Simulation summary

Within HSE, Y2Se3 (Fddd) is found to have a N$_v$*K* for holes (HSE06) of 1.7, a hole mass m$_h$ along the lowest-mass direction with the HSE06 hybrid functional of 0.67 m₀, a largest eigenvalue of the HSE06 hole effective mass tensor of 0.75 m₀, a smallest HSE06 direct gap between the top two valence bands near the band edge of 0.00 eV, an assured HSE06 complexity factor for holes of 1.7 and an assured DOS mass m$_d$* for holes from HSE06 of 1.01 m₀.

GaBa$_2$GeP(10$\bar{2}$) (P2$_1$/m, #11) was studied in r²SCAN, where its γ$_{surf}$ equals 0.4 J/m^2.

Within r²SCAN, Mg3Hf2In3 (P4/mmm) is found to have an atomic volume of 22 Å³/atom.

Within r²SCAN+rVV10, a neutral vacant Se site in Ga$_2$TeSe$_2$ (I4$_1$md, #109) (Se-rich) is found to have an energy of formation of 2.4 eV.

Within r²SCAN, Ti4SiN3 (P63/mmc) is found to have a phonon-limited resistivity at 300 K along the most conductive direction (r2SCAN) of 35.71 uOhm cm, a maximum-to-minimum directional resistivity ratio from the r²SCAN functional of 1.11, a phonon contribution to the resistivity at 77 K (Ziman formula, r2SCAN meta-GGA) of 2.96 uOhm cm, a r2SCAN phonon-limited TCR at 300 K of 0.439 % per K, a Drude momentum relaxation time at T = 300 K calculated with r²SCAN of 7.1 fs and a plasma energy ħω_p (r2SCAN) of 4.33 eV.

Within r²SCAN, Pd$_{13}$Ge$_2$ (P$\bar{1}$, #2) is found to have an atomic volume of 15 Å³/atom.

Within r²SCAN, Sc$_4$SbTe$_4$ (C2/m, #12) is found to have an elongation of the Wulff shape of 1.04, a Wulff shape flatness of 1.283, a Wulff area fraction of the main facet family of 51 %, a Wulff-averaged surface energy of 0.40 J/m^2, an energy of formation of a 5 nm nanocrystal of -1.270 eV per atom and a degree of sphericity of the equilibrium crystal habit of 0.84.

Within r²SCAN+rVV10, the (01-15) surface of Sb2AsSe (R-3m) is found to have a γ$_{surf}$ of 0.1 J/m^2.